First-principles data

Calculations on Pt2PdZrSc2 (C2/c, monoclinic) (-1% biaxial strain in the (001) plane) with HSE06 hybrid DFT yield a DOS near E_F (about ±0.4 eV) of 0.381 states/eV per atom, a total energy per atom referenced to zero strain of 3.027 meV per atom and a mean in-plane normal stress in the tension-positive convention of -2.597 GPa.
Calculations on MnP-type PtGe (Pnma) with TM yield a DOS near E_F (about ±0.4 eV) of 0.267 states/eV per atom.
With SCAN+rVV10, we obtain for Ru4Sr2Ge2AsP (Amm2, orthorhombic) a DOS near E_F (about ±0.4 eV) of 0.427 states/eV per atom.
With HSE06 hybrid DFT, we obtain for ordered Zr0.5Ti0.5 (P-3m1, trigonal) (2 + 2 superlattice) a DOS near E_F (about ±0.4 eV) of 0.714 states/eV per atom.
Calculations on PtZr3Se8 (P-3m1, trigonal) (at 3 GPa) with rVV10 yield a DOS near E_F (about ±0.4 eV) of 0.210 states/eV per atom.
Calculations on CoGe2 (Cmce, orthorhombic) (+1.5% biaxial strain in the (001) plane) with r2SCAN meta-GGA yield a DOS near E_F (about ±0.4 eV) of 0.411 states/eV per atom, a total energy per atom referenced to zero strain of 5.427 meV per atom and a mean in-plane normal stress in the tension-positive convention of 3.962 GPa.
With DFT-LDA, we obtain for corundum-type V2O3 (R-3c, rhombohedral) a DOS near E_F (about ±0.4 eV) of 0.858 states/eV per atom, a DOS spin polarization near E_F of 41.60 % and a maximum site-projected spin moment of 1.038 μ_B. As measured, it has an ordered moment of 1.2 μB (for V).
Calculations on InNdO (P4/nmm, tetragonal) with PBEsol+SOC yield a DOS near E_F (about ±0.4 eV) of 2.081 states/eV per atom, a maximum site-projected spin moment of 2.919 μ_B and a maximum absolute local orbital moment of 2.137 μ_B.
With HSE06 hybrid DFT, we obtain for Zn3Pt2Sc (Cmmm, orthorhombic) a DOS near E_F (about ±0.4 eV) of 0.426 states/eV per atom.
With HSE12, we obtain for Ni6Lu2YCa3 (Cmmm, orthorhombic) a DOS near E_F (about ±0.4 eV) of 0.420 states/eV per atom.
With optB86b-vdW, we obtain for TaF4 (I4/mmm) a DOS near E_F (about ±0.4 eV) of 0.577 states/eV per atom.
Calculations on MoTa5N6 (P-62m, hexagonal) with GGA-PBEsol yield a DOS near E_F (about ±0.4 eV) of 0.251 states/eV per atom, a modulus of rigidity (Hill average) of 243.3 GPa, a VRH Young's modulus of 597.1 GPa, an elastic tensor component C11 of 672.9 GPa, an elastic tensor component C12 of 197.2 GPa and an elastic tensor component C13 of 179.9 GPa.
Calculations on W4Nb2Ta2B3C (Cm, monoclinic) with GGA-PBEsol yield a DOS near E_F (about ±0.4 eV) of 0.405 states/eV per atom, a modulus of rigidity (Hill average) of 122.7 GPa, a VRH Young's modulus of 318.4 GPa, a highest zone-center phonon frequency of the computed cell of 746.4 1/cm, a ΔE_mix vs. Pm TaNbW2C2 and Pm TaNbW2B2 of -0.359 meV per atom and a VRH Poisson's ratio of 0.298.
With PBEsol+SOC, we obtain for Al4CoSc3 (Im-3m, cubic) a DOS near E_F (about ±0.4 eV) of 0.937 states/eV per atom, a maximum site-projected spin moment of 1.160 μ_B and a maximum absolute local orbital moment of 0.162 μ_B.
Calculations on Fe3N2 (I4/mmm, tetragonal) (-0.75% uniaxial strain along [100]) with PBEsol+SOC (remark: not the ground state) yield a DOS near E_F (about ±0.4 eV) of 1.171 states/eV per atom, a maximum site-projected spin moment of 2.480 μ_B and a maximum absolute local orbital moment of 0.070 μ_B.
Calculations on GePb2 (P3m1, trigonal) with DFT-LDA yield a DOS near E_F (about ±0.4 eV) of 0.277 states/eV per atom.